Computed values

r2SCAN run on Am(BF4)2 [C2/m, No. 12] finished: Am-projected spin moment magnitude from a calculation with spin-orbit coupling = 6.31 μ_B, net spin moment with SOC = 6.87 μB per formula unit
r2SCAN+rVV10 run on Tl3Ce3FeSe8 [R-3m, No. 166] finished: Ce-projected spin moment magnitude from a calculation with spin-orbit coupling = 0.73 μ_B, Fe-projected spin moment magnitude from a calculation with spin-orbit coupling = 3.84 μ_B
r2SCAN run on CrTa6C3S6 [C2/m, No. 12] finished: Cr-projected spin moment magnitude from a calculation with spin-orbit coupling = 3.07 μ_B
r2SCAN+rVV10 run on CsCrNpS4 [P-1, No. 2] finished: Cr-projected spin moment magnitude from a calculation with spin-orbit coupling = 2.06 μ_B, Np-projected spin moment magnitude from a calculation with spin-orbit coupling = 3.35 μ_B, net spin moment with SOC = 5.87 μB per formula unit